Calculated properties

When the iron zirconium oxide Fe5ZrO8 (space group R3m) is calculated with r2SCAN, the G is 53 GPa and the modulus of elasticity is 144 GPa.